## Ni3Au3Sn2 intermetallic in #6, +1.6% equibiaxial strain in (001)
DFT-r2SCAN results
remark: doubtful: the cells may differ in a second way, such as a distortion that only some of them made, so their differences needn't come from the stated change
cell length c: 5.465 Å
average nearest-neighbor distance: 2.618 Å
minimum first-shell coordination distance d_min of Sn: 2.561 Å

## ordered AlP0.625Sb0.375 in #38
PET-OMat-S (machine-learned potential) results
G_VRH: 36.40 GPa
E_VRH: 92.30 GPa
Poisson's ratio (Hill): 0.268
HV (empirical estimate): 5.496 GPa
polycrystalline longitudinal sound velocity: 6.005 km/s
polycrystalline shear wave velocity: 3.381 km/s

## ZrCrSb in Pnma
HISS results
total magnetic moment per atom: 0.00 Bohr magnetons per atom

## Ag3InSnBi intermetallic in #146
r2SCAN+rVV10 results
remark: doubtful
electronic DOS in a window of about ±0.2 eV centered on the Fermi energy: 0.285 states/eV per atom